Calculated properties

According to HSE06 on r²SCAN geometries, a Ga atom (bonded to 4 O; 3.87 Å from the defect) at an O vacancy holding one H (charge +1; as H on metal; the missing O was bonded to 1 In, 2 Ga and 1 Zn; nearest metals Ga at 1.8 Å, Zn at 2.1 Å, In at 2.3 Å, Ga at 2.3 Å and Ga at 3.4 Å) in amorphous form of InGaZnO$_{4}$ (remark: such values missed their lab check; a learned potential made the glass) has a ⁷¹Ga quadrupole coupling constant (C_Q) of 28.6 MHz.

According to transition-state theory on r²SCAN+rVV10, HfCl4 adsorbed on a full inhibitor layer of (3-aminopropyl)triethoxysilane (bound by APTES + H* → SiC7H18NO2* + C2H6O; 1.4 per nm²), less one molecule per cell, on amorphous SiO$_{2}$ surface with an OH density of 4.1 nm⁻² (A = 1.45 nm² per cell) (remark: not checked against measurements; one patch of a glass that a learned potential made; the slab has a lower form; with estimated vibrations) has an Arrhenius activation energy E$_{a}$,des for desorption of the intact molecule, T = 250 °C of 1.76 eV, a log10 of the prefactor of molecular desorption in s⁻¹ at 250 °C of 17.0, a log10(k$_{des}$/s⁻¹) for molecular desorption at 150 °C of -4.0, a log10(k$_{des}$/s⁻¹) for molecular desorption at 250 °C of 0.0 and a log10(k$_{des}$/s⁻¹) for molecular desorption at 350 °C of 2.7.